First-principles data

TaNbN (space group P3m1, no. 156), lattice fixed to that of TaNbC by PBE → density of states within about 0.2 eV of the Fermi level 0.442 states/eV per atom, mean Fermi velocity 5.810 10⁵ m/s, Drude plasma energy (mean over directions) 5.729 eV, Drude plasma energy (in the basal plane) 5.363 eV, Drude plasma energy (along c) 6.399 eV, resistivity times mean free path, ρλ (in the basal plane) 11.18 10⁻¹⁶ Ω m²